Q: What does r2SCAN+rVV10 give for a shorted capacitor of wurtzite Ga0.67Sc0.33N (0001) between Ta-ended TaC(111) electrodes (8 cation planes thick, ordered alloy with zigzag chains of the rarer cation, rock-salt TaC strained to fit the film, abrupt single-domain model, planes counted from the interface that the polarization points away from) (remark: not checked against measurements)?
A: The average Bader charge of the cations in cation plane 7 is 1.68 e and the average Bader charge of the cations in cation plane 8 is 1.09 e.

Q: What does r2SCAN+rVV10 give for a short-circuited metal-insulator-metal stack (metal: W(110), insulator: wurtzite AlN(0001)) (8 cation planes thick, bcc W strained to fit the film, abrupt single-domain model, polarized from bottom to top, with one N vacancy in the layer of cation plane 5 from the bottom, one per 42 Å², neutral cell, planes counted from the interface that the polarization points away from) (remark: not checked against measurements)?
A: The average Bader charge of the cations in cation plane 7 is 2.39 e and the average Bader charge of the cations in cation plane 8 is 2.16 e.

Task: estimate the r2SCAN+rVV10 result for (001)-oriented polar orthorhombic Hf0.5Zr0.5O2 (space group Pca2_1) between short-circuited oxygen-terminated RuO2(100) electrodes (8 cation planes thick, ordered alloy, rutile RuO2 strained to fit the film, abrupt single-domain model, polarization counted from cubic fluorite, with 1/2 O removed and 1/2 N added for each outermost cation at its top interface, polarized away from the top interface, planes counted from the interface that the polarization points away from) (remark: not checked against measurements; an electrode reconstructed).
Answer: average Bader charge of the cations in cation plane 7 2.66 e and average Bader charge of the cations in cation plane 8 2.62 e